Computed values

Task: estimate the PBEsol on HSE06 geometries result for the Y–Cl complex (Y$_{\mathrm{Zr}}$–Cl$_{\mathrm{O}}$) in monoclinic zirconium(IV) oxide (+1 charge state, spin-1/2, at the O site with 3 Zr neighbors at an average distance of 2.09 Å, near-C1 symmetry) (remark: this charge is never the stable one).
Answer: net spin on all the Cl atoms 0.17 electrons, net spin on all the O atoms 0.84 electrons, net spin on all the Y atoms 0.00 electrons and net spin on all the Zr atoms -0.01 electrons